α-cristobalite SiO₂(101) with OSi(CH3)3 and OH surface densities of 2.4 and 2.4 nm⁻², respectively, band of the rock of CH3 bonded to Si (mixed with the motion of the slab's own bonds; the highest in wavenumber of 3 such; 4 modes per cell) at the reacting site before the step O-H* + HfCl4 → O-HfCl3* + HCl, supercell cross-section 1.6 nm² | r²SCAN+rVV10 (remark: such values missed their lab check in r2SCAN+rVV10; one of several forms of this termination; less sure, as it couples to atoms that were held) | ν̃_harm of the band's lowest-wavenumber component: 786 cm-1 | max. harmonic freq. in the band: 850 cm-1